1. monoclinic hafnia, (In_Hf–Vac_O) defect complex, charge +2, spin 1/2, on the O site with 3 Hf at a mean 2.08 Å, about C1 symmetry, nucleus: Hf with 7 O at 2.04 to 2.26 Å, 4.56 Å from the atom with the most spin: r2SCAN on HSE06 geometries (remark: the isotropic part lacks core polarization) Hf-177 isotropic HFCC 1.77 MHz, axial hyperfine constant b of hafnium-177 with A∥ = a + 2b 1.63 MHz
2. HZO [Pc, No. 7], Vac_Hf, polar orthorhombic phase, Hf and Zr in alternate (001) planes, charge -3, spin 1/2, about C1 symmetry, nucleus: Hf with 7 O at 2.04 to 2.26 Å, 3.21 Å from the atom with the most spin: r2SCAN on HSE06 geometries (remark: this charge is never the stable one; the isotropic part lacks core polarization) Hf-177 isotropic HFCC -3.19 MHz, axial hyperfine constant b of hafnium-177 with A∥ = a + 2b -0.15 MHz
3. HfSiO4 [I41/amd], vacancy of Hf next to interstitial H, charge 0, spin 1/2, about C1 symmetry, nucleus: Hf with 8 O at 2.11 to 2.26 Å, 4.59 Å from the atom with the most spin: HSE06 hybrid DFT (remark: this charge is never the stable one; the isotropic part lacks core polarization) Hf-177 isotropic HFCC -1.38 MHz, axial hyperfine constant b of hafnium-177 with A∥ = a + 2b -0.06 MHz